Simulation summary

r²SCAN predicts that Cu₃TiS₄ in #215 has a C11 of 82.9 GPa, a C12 of 16.7 GPa and a C44 of 9.6 GPa.

r²SCAN gives WBe22 in Fd-3m a V_zz(W) of 0.00 ×10²¹ V/m².

r²SCAN predicts that Ca₂Al₃Si in #166 has a NN Al–Al separation of 2.75 angstrom, a shortest Al–Si distance of 2.80 angstrom and a shortest Ca–Si distance of 3.23 angstrom.

HSE gives La₂AgAlTe₅ in #36 a computed min. direct gap of 1.38 eV, a computed electronic band gap E_g with SOC included of 1.15 eV and a computed direct gap E_g,dir with spin-orbit coupling included of 1.27 eV.

r2SCAN+rVV10 gives AgTiTe3 in P21/m a number of 4d electrons per silver atom in filled states of 9.8, a mean energy of the filled silver 4d states measured from the Fermi level of -4.54 eV, a number of 3d electrons per titanium atom in filled states of 2.8, a mean energy of the filled titanium 3d states measured from the Fermi level of -2.17 eV, a number of 5s electrons per tellurium atom in filled states of 1.8 and a mean energy of the filled tellurium 5s states measured from the Fermi level of -11.11 eV.

r²SCAN predicts that IrAsP in P21 has a C11 of 352 GPa, a C12 of 84.4 GPa, a C13 of 93.5 GPa, a C22 of 446 GPa, a C23 of 79.9 GPa and a C33 of 378 GPa.

r²SCAN predicts that Sn-119 Moessbauer spectrometry of La₃Al₂Sn₄ in #12 has a ⟨δ⟩ relative to CaSnO₃ or SnO₂ of 1.92 mm/s.

r2SCAN+rVV10 gives KTl₂RhBr₆ in #14 an occupied Rh 4d band center relative to the valence band maximum of -2.18 eV, a number of 4p electrons per bromine atom in filled states of 5.3 and an occupied Br 4p band center relative to the valence band maximum of -2.26 eV.